DFT results

LuCuAs<sub>2</sub> (P4/nmm), (100) facet, d<sub>slab</sub> = 9.5 Å | r²SCAN+SOC | DOS near E<sub>F</sub> (about ±0.2 eV) 0.320 states/eV per atom
BaCuGe3 (I4mm) | PBEsol | DOS near E<sub>F</sub> (about ±0.2 eV) 0.216 states/eV per atom
Y<sub>4</sub>ZnAl (P4/mmm), (110) facet, d<sub>slab</sub> = 9.9 Å | r2SCAN | DOS near E<sub>F</sub> (about ±0.2 eV) 1.208 states/eV per atom
W<sub>7</sub>Ag (Cmmm), (010) facet, d<sub>slab</sub> = 11.1 Å | LDA | DOS near E<sub>F</sub> (about ±0.2 eV) 0.727 states/eV per atom
Pt<sub>5</sub>Cu (P4/mmm), (110) facet, d<sub>slab</sub> = 3.9 Å | HSE06 (remark: doubtful) | DOS near E<sub>F</sub> (about ±0.2 eV) 0.769 states/eV per atom
K2IrCl2Br4 (C2/m, monoclinic) | r2SCAN | DOS near E<sub>F</sub> (about ±0.2 eV) 0.469 states/eV per atom | spin polarization near E<sub>F</sub> -89.40 % | maximum site-projected spin moment 0.568 μ_B
YNiGeSi (Cmcm), (001) facet, d<sub>slab</sub> = 8.0 Å | r2SCAN | DOS near E<sub>F</sub> (about ±0.2 eV) 0.467 states/eV per atom
RuTiZr2N4(100) surface (P21/m, No. 11), t_film = 10.2 Å | HSEsol | DOS near E<sub>F</sub> (about ±0.2 eV) 0.199 states/eV per atom
Zr2PdSi2 (Immm), (100) surface, 3.8 Å film | HSE06 | DOS near E<sub>F</sub> (about ±0.2 eV) 0.718 states/eV per atom
HfNbS<sub>2</sub>Te<sub>2</sub> (P2/m) | r²SCAN+D3(BJ) | DOS near E<sub>F</sub> (about ±0.2 eV) 0.516 states/eV per atom
LaNi<sub>2</sub>Ga (P6<sub>3</sub>/mmc), (10-10) facet, d<sub>slab</sub> = 7.2 Å | PBEsol (remark: doubtful) | DOS near E<sub>F</sub> (about ±0.2 eV) 0.628 states/eV per atom
SrGaBi (Pnma), (100) facet, d<sub>slab</sub> = 12.5 Å | rev-vdW-DF2 | DOS near E<sub>F</sub> (about ±0.2 eV) 0.353 states/eV per atom
Ni<sub>2</sub>Sn<sub>3</sub> (R-3c), (10-11) facet, d<sub>slab</sub> = 10.5 Å | HSEsol | DOS near E<sub>F</sub> (about ±0.2 eV) 0.373 states/eV per atom
RuZn3, (100) film, about 7 Å thick, with Li for the outermost Zn | r2SCAN | DOS near E<sub>F</sub> (about ±0.2 eV) 0.396 states/eV per atom | spin polarization near E<sub>F</sub> 10.42 % | maximum site-projected spin moment 0.980 μ_B
Au<sub>2</sub>AgIn (I-4m2), (100) facet, d<sub>slab</sub> = 10.2 Å | r2SCAN (remark: doubtful) | DOS near E<sub>F</sub> (about ±0.2 eV) 0.282 states/eV per atom
Pd5Zn6 (C2/m), (010) surface, 12.8 Å film | r2SCAN | DOS near E<sub>F</sub> (about ±0.2 eV) 0.292 states/eV per atom
SrAuCuSi<sub>2</sub> (I-4m2), (100) facet, d<sub>slab</sub> = 4.2 Å | r2SCAN | DOS near E<sub>F</sub> (about ±0.2 eV) 0.515 states/eV per atom
CaMgAuIn (Cmc2<sub>1</sub>), (010) facet, d<sub>slab</sub> = 15.6 Å | PBEsol | DOS near E<sub>F</sub> (about ±0.2 eV) 0.462 states/eV per atom
TiAu<sub>9</sub> (C2/m) | PBEsol | DOS near E<sub>F</sub> (about ±0.2 eV) 0.448 states/eV per atom | arithmetic mean of the Voigt and Reuss shear moduli 35.94 GPa | Young's modulus (Voigt–Reuss–Hill average) 100.9 GPa | ν (Hill average) 0.404 | polycrystalline longitudinal elastic wave velocity v<sub>l</sub> 3.521 km/s | polycrystalline transverse sound velocity 1.414 km/s
Zr<sub>2</sub>TiAu (P4/mmm), (110) facet, d<sub>slab</sub> = 6.6 Å | r²SCAN+SOC | DOS near E<sub>F</sub> (about ±0.2 eV) 1.161 states/eV per atom
TaCo4Ga3 (I4/mmm), (100) surface, 4.1 Å film | HISS | DOS near E<sub>F</sub> (about ±0.2 eV) 0.216 states/eV per atom | spin polarization near E<sub>F</sub> 57.72 % | maximum site-projected spin moment 1.766 μ_B
Fe<sub>4</sub>Pt<sub>2</sub>Pd<sub>2</sub>Ni (C2/m), (100) facet, d<sub>slab</sub> = 16.1 Å | r2SCAN | DOS near E<sub>F</sub> (about ±0.2 eV) 0.630 states/eV per atom | spin polarization near E<sub>F</sub> -57.31 % | maximum site-projected spin moment 3.305 μ_B
Ta<sub>2</sub>Mo<sub>3</sub> (R-3m), (0001) facet, d<sub>slab</sub> = 18.5 Å | optB86b-vdW | DOS near E<sub>F</sub> (about ±0.2 eV) 0.737 states/eV per atom
Ta<sub>2</sub>WMn (Pmma), (100) facet, d<sub>slab</sub> = 8.9 Å | HSE06 | DOS near E<sub>F</sub> (about ±0.2 eV) 0.588 states/eV per atom